At the r2SCAN + SOC level, AsCaZn (C2/m) (remark: The undoped crystal's own electrons and holes change the coefficient by 10 μV/K or more up to 10¹⁸ per cm³ at 600 K and up to 10¹⁹ at 900 K, and the second set's often at heavier doping and lower temperature too. Those values hang on the gap, and on giving electrons and holes the same relaxation time. r2SCAN usually makes a gap too narrow. HSE06 gives these bands a gap of 0.77 eV) shows a undoped Seebeck coefficient (best conducting, 300 K) of 45 μV/K, a undoped Seebeck coefficient (best conducting, 600 K) of 65 μV/K, a undoped Seebeck coefficient (best conducting, 900 K) of 85 μV/K, a undoped Seebeck coefficient (second, 300 K) of -572 μV/K, a undoped Seebeck coefficient (second, 600 K) of -204 μV/K and a undoped Seebeck coefficient (second, 900 K) of -71 μV/K.